vacant O site in amorphous In–Ga–Zn oxide (In:Ga:Zn = 1:1:4) by r²SCAN (remark: a learned potential made the glass; not checked against measurements; the RPA puts such levels lower in energy) → standard deviation across samples of the thermodynamic (+2/0) transition level, each charge state at its most stable site 0.13 eV
amorphous Ga-Zn oxide (Ga:Zn = 1:5), Zn atom (bonded to 4 O; 3.95 Å from the defect) at interstitial H (charge -1; as a hydroxyl; nearest metals Zn at 2.2 Å, Ga at 2.3 Å, Zn at 2.5 Å, Zn at 2.6 Å and Zn at 2.7 Å) by LAK on r2SCAN geometries (remark: such values missed their lab check; a learned potential made the glass; metals trap two of the electrons, and in HSE06 such forms are almost never as stable as charge +1; includes a lasting rearrangement of the glass) → QCC C_Q for Zn-67 -17.0 MHz
amorphous SiO2 with 4.1 OH per nm², Si atom (in Cl4HOSi2; bonded to O, Cl and Si, and to O of the surface) of the adsorbed product of the step O-Si(SiCl3)Cl2* + H2O → O-Si(SiCl3)Cl(OH)* + HCl (earlier: Si2Cl6 binds at O-H and loses Cl as HCl; SiCl3 = trichlorosilyl), coverage 0.69 per nm² by r2SCAN ΔSCF on r2SCAN+rVV10 geometries (remark: not checked against measurements; one small patch, and a learned potential made the glass; the surface is metastable, as it has a lower form; the product may have lower forms) → Si 2p3/2 core-level shift (CLS) from the line of Si with bonds to 3 Cl and to Si in gas-phase Si$_2$Cl$_6$ -1.12 eV, initial-state contribution to the Si 2p3/2 core-level shift relative to Si bonded to 3 Cl and Si in gas-phase Si$_2$Cl$_6$ -0.89 eV, Si 2p3/2 final-state shift vs. Si with 3 Cl and one Si as nearest neighbors in Si$_2$Cl$_6$ vapor -0.23 eV
BBr$_3$(s), molecular crystal, space group P63/m, 2 formula units per primitive cell by rev-vdW-DF2 (remark: this method missed its lab check on differences between like compounds; this functional's sublimation energies depend on the pseudopotentials) → electronic energy change on sublimation (no vibrational terms) 52.1 kJ/mol, subl. enthalpy (298 K) 47.2 kJ/mol, static sublimation energy without molecular relaxation 52.1 kJ/mol, negative of the monomer deformation energy in the crystal (−E$_{def}$) 0.0 kJ/mol
reaction HCl* → Cl* + H* on Si-terminated tetragonal MoSi2(112) precovered with 4.8 Cl per nm², 1.24 nm² cell by r2SCAN+rVV10//rev-vdW-DF2 (remark: not checked against measurements; the surface itself rearranges; the layer rearranges into a higher form than its reference, and a lower one may exist) → energy change of the surface reaction, each species adsorbed on its own -1.08 eV
dimerized silicon (100)-(2×1) whose dimers each carry one hydrogen atom and one OH group, the latter always on the same side of the row, reaction O-H* + MgCp2 → O-Mg(C5H5)* + CpH (first ligand exchange), 1.18 nm² cell by rev-vdW-DF2//r2SCAN+rVV10 (remark: r2SCAN+rVV10 missed its lab check on barriers; a higher saddle may lie on the way) → E$_a$ (from the adsorbed state) 0.21 eV, E(TS) − E(separated reactants) -0.53 eV, back-reaction barrier from the surface-bound products 0.40 eV, overall energy barrier including desorption (largest rise from any state to a subsequent one) 0.21 eV
Mo(110), with half a layer of O in threefold hollows (2×1), surface Mo atom (bonded to O and 10 Mo, and to S of the adsorbate; 1.1 Å below the adsorbate-free surface's top heavy atom) beside intact adsorbed MeSH, coverage 0.89 per nm² by PBEsol ΔSCF on r2SCAN+rVV10 geometries (remark: its lab check passed, but had no case like this; at best metastable, as a reacted form is lower) → Mo 3d5/2 core-electron binding energy (CEBE) from E$_F$ on a scale anchored to one measured line 228.05 eV, Mo 3d5/2 relative binding energy (substrate line set to zero) 0.15 eV
the gas-phase reaction Al(N(CH3)2)2Cp → Al(N(CH3)2)2 + Cp by RPBE//PBE0-D3(BJ) (remark: not checked against measurements) → Δ$_r$H(298 K) 238.7 kJ/mol